Computed values

HSE06 predicts that 2H delafossite YCuO$_2$ (-2.4% biaxial strain parallel to (10-10)) (remark: doubtful) has an orientationally averaged effective hole mass (harmonic average) of 2.461 m_e.